adsorbate-free monoclinic WO$_3$(001) surface, ordered monolayer of the carboxylic acid C8H8O2 (R-COOH → RCOO* + H*, R = benzyl, H* on a surface anion), 1.84 molecules per nm², 1 per cell | rev-vdW-DF2 (remark: protons moved, so the layer isn't quite the equation's product) | average number of bonds between adsorbate and surface, N$_b$: 1 per molecule | length of the bond between the molecule's oxygen atom and the surface tungsten atom: 2.21 Å
bare (111)-oriented gold surface, ordered monolayer of the amine C6H7N (R-NH2 → RNH2*, R = phenyl), 3.92 molecules per nm², 2 per cell | rev-vdW-DF2 (remark: without the herringbone reconstruction; not every molecule is bonded to the surface) | average number of bonds between adsorbate and surface, N$_b$: 0.5 per molecule | length of the bond between the molecule's nitrogen atom and the surface gold atom: 2.44 Å